DFT results

| formula | case | functional | closest C(ads)–Ir(surf) contact [angstrom] | closest O(ads)–Ir(surf) contact [angstrom] | longest C-H bond length in the adsorbate [angstrom] | length of the C–C bond in the adsorbed state [angstrom] | r(C–O) within the adsorbate [angstrom] | r(O–H) within the adsorbate [angstrom] |
|---|---|---|---|---|---|---|---|---|
| CH2CH2OH adsorbed on Ir(111) precovered with 2.9 CH2CHCH2 per nm² | 1.03 nm² cell | rev-vdW-DF2 | 2.12 | 2.24 | 1.11 | 1.51 | 1.46 | 0.98 |